First-principles data

The (110) surface of In4Se3 (Pnnm) (9.3 Å film) was studied in DFT (PBE) (remark: doubtful: it includes the strain energy of another functional's geometry), where its surface energy equals 0.29 J/m2.
The (010) surface plane of orthorhombic MoP₂ (molybdenum diphosphide) (Cmc2₁) (t_film = 22.3 Å) was studied in r²SCAN+rVV10 (remark: doubtful: it includes the strain energy of another functional's geometry), where its surface energy equals 1.66 J/m2.
Within optB88-vdW, L12 Pt₃Zn(111) surface (t_film = 8.9 Å) (remark: doubtful: it includes the strain energy of another functional's geometry) is found to have a surface energy of 1.63 J/m2.
orthorhombic Bi1 In1 Ni2(100) surface (Pmn2₁) (t_film = 8.1 Å) was studied in DFT (PBEsol), where its surface energy equals 1.04 J/m2.
Within DFT-LDA, monoclinic Ge1 Si3 Ti1 Zr1(100) surface (C2) (t_film = 4.3 Å) is found to have a surface energy of 1.71 J/m2.
Within PET-OMat-S (machine-learned potential), the (001) surface plane of cubic Fe (iron) (Fd3̄m) (t_film = 7.7 Å) is found to have a surface energy of 2.56 J/m2. Experiment gives Fe (Im-3m) a mean surface energy of 2 J/m² (rounded value).
Within DFT (PBEsol), trigonal C1 Hf2 N2 Zr1(101̄0) surface (P3̄m1) (t_film = 11.3 Å) (remark: doubtful: it includes the strain energy of another functional's geometry) is found to have a surface energy of 3.12 J/m2.
Within DFT-LDA, the (10-10) surface of wurtzite BP (P63mc) (8.3 Å film) (remark: doubtful: it includes the strain energy of another functional's geometry) is found to have a surface energy of 1.76 J/m2.
Within DFT-LDA, rhombohedral C1 N1 Ti2(112̄0) surface (R3̄m) (t_film = 6.0 Å) is found to have a surface energy of 3.71 J/m2.
6H-zinc(II) sulfide(101̄0) surface (t_film = 4.4 Å) was studied in DFT (PBE), where its surface energy equals 0.73 J/m2.
Within DFT (PBE), rhombohedral Cd1 Sn1 Te2(112̄0) surface (R3̄m) (t_film = 8.9 Å) is found to have a surface energy of 0.16 J/m2.
The (111) surface of Au (Im-3m) (3.7 Å film) was studied in EAM (force field) (remark: doubtful), where its surface energy equals 0.98 J/m2. In experiments on Au (fcc, Fm-3m), the mean surface energy is 1.4 J/m².
rhombohedral In1 O4 Sc1 Zn1(112̄0) surface (R3m) (t_film = 8.5 Å) was studied in PET-MAD-S 1.6 (machine-learned potential), where its surface energy equals 1.24 J/m2.
D022 titanium trialuminide(100) surface (t_film = 7.6 Å) was studied in EAM (force field), where its surface energy equals 0.96 J/m2.
Within MACE-MPA-0 (machine-learned potential), the (112̄0) surface plane of akimotoite (magnesium metasilicate) (t_film = 7.2 Å) is found to have a surface energy of 1.28 J/m2.
Within DFT (PBEsol), hexagonal C2 W1 Zr1(112̄0) surface (P6̄m2) (t_film = 4.6 Å) is found to have a surface energy of 2.78 J/m2.